Simulation summary

Q: What does r²SCAN give for a Zr atom (bonded to 6 O at 2.06 to 2.34 Å and 1 H at 2.27 Å; bonded to the added H; 2.8 Å into the orthorhombic Hf0.5Zr0.5O2 from the electrode's outer plane that the polarization points away from) at H on O's site (1.2 Å outside the electrode's outer plane that the polarization points away from) in a stack of TiN(111)/o-Hf₀.₅Zr₀.₅O₂/TiN(111) capacitor with 5.6 excess O atoms/nm² (remark: one small model of the interface; the oxide has a head-to-head domain wall)?
A: The q_Bader(Zr) in the ground state is 2.52 e.

Task: estimate the HSE06 result for a zirconium-on-gallium substitution in zinc-blende GaP (#216) (net spin 0 μB at charge +1 and 1 μB at charge 0) (remark: from an extrapolated curve; such barriers missed their lab check, and real ones can be far lower).
Answer: ΔEb for electron capture, q = +1 (classical, from potential energy curves along the configuration coordinate) 1.77 eV

Task: estimate the HSE06 result for substitutional Zn on an Al site near the amorphous Al₂O₃/amorphous InGaZnO₄ interface (5.0 Å into the amorphous Al2O3 from interface 1, at a site bonded to 5 O) (remark: one site in one model; this method missed its lab check).
Answer: isotropic 17O hyperfine parameter at the most spin-polarized atom in charge state +1 -22.2 MHz

Task: estimate the HSE06 result for a beryllium-on-boron substitution neighboring a carbon-on-nitrogen substitution in hexagonal BN (at the measured lattice, charge +1, spin 1/2, about Cs symmetry, nucleus: N with 3 B at 1.44 to 1.45 Å, 2.48 Å from the atom with the most spin, mean of 2 alike).
Answer: p-orbital spin population in the atom's PAW sphere 0.019 electrons

Task: estimate the HSE06 result for S on Si's site next to interstitial Ni in diamond cubic Si (Fd-3m) (charge +1, spin 1/2, about C1 symmetry, nucleus: S with 1 Ni at 2.22 Å and 3 Si at 2.29 to 2.49 Å, part of the defect, 2.22 Å from the atom with the most spin) (remark: the isotropic part lacks core polarization).
Answer: ³³S HFC tensor principal component (smallest in magnitude) 171 MHz, sulfur-33 hyperfine interaction principal value of second-largest magnitude 172 MHz and largest-magnitude principal component of A(³³S) 181 MHz

Q: What does ωB97M(2) with measured sublimation enthalpies give for the reaction Pt(CH3)2(cod)(g) + 5/2 chd(g) → Pt(s) + 7/2 C6H6(g) + C2H4(g) + C2H2(g) + 11/2 H2(g) (chd: 1,3-cyclohexadiene, cod: 1,5-cyclooctadiene) (remark: the same calculation in ωB97M-V missed its lab check)?
A: The ΔH(298 K) of reaction is 2.11 eV.

Q: What does DD-r2SCAN give for a carbon-on-aluminum substitution neighboring a germanium-on-aluminum substitution in α-Al₂O₃ (in its lowest form at each charge) (remark: not checked against measurements)?
A: The trap level Et − Ev (2+/+) is 5.29 eV, the d(ET − EV)/dp, +2/+1 level is -17 meV/GPa and the shift per unit pressure of the (+2/+1) trap depth measured from the conduction band edge, EC − ET is 68 meV/GPa.

Q: What does r²SCAN give for an O atom (bonded to 1 In, 1 Ga and 1 Zn; 3.82 Å from the defect) at an O vacancy holding one H (charge +1; as H on metal; the missing O was bonded to 1 In and 2 Zn; nearest metals Zn at 1.9 Å, In at 1.9 Å, Zn at 1.9 Å, Ga at 3.5 Å and Ga at 3.7 Å) in amorphous In-Ga-Zn oxide (In:Ga:Zn = 1:2:1) (remark: such values missed their lab check; a learned potential made the glass; includes a lasting rearrangement of the glass)?
A: The nuclear quadrupole coupling constant C_Q of ¹⁷O is 5.06 MHz and the EFG asymmetry parameter η is 0.62.